DFT results

LDA predicts that a (110)-oriented surface of tetragonal CuNi$_{2}$Ru (P4/mmm, no. 123) (d$_{slab}$ = 3.6 Å) has a density of electronic states g(E) within roughly 0.2 eV on either side of the Fermi level of 1.205 states/eV per atom. HSE06 predicts that a neutral Bi vacancy in tetragonal Ba$_{2}$Bi (I4/mmm, no. 139) (supercell size: 30 atoms) has a density of electronic states g(E) within roughly 0.4 eV on either side of the Fermi level of 0.592 states/eV per atom.